DFT results

aqueous [Ti(OH)(H2O)5]³⁺ (octahedral, singlet) was studied in B3LYP-D4/C-PCM with no outer waters, where its bond length R(Ti–OH) equals 1.706 Å, its shortest titanium–water bond length equals 2.013 Å and its longest Ti–O(H2O) bond equals 2.079 Å.